Q: What does HSE06 give for the Mg(Ga)-O(As) associate in GaAs (ground-state structure at each charge state q) (remark: a charge isn't stable at this strain)?
A: The transition level above the valence band top at a hydrostatic volume change of +1.5% (-1/-2) is 1.261 eV, the transition level above the valence band top at +2% biaxial strain in the (001) plane in the most favourable orientation (-1/-2) is 1.091 eV and the transition level above the valence band top at +1% strain under uniaxial stress along [110] in the most favourable orientation (-1/-2) is 1.203 eV.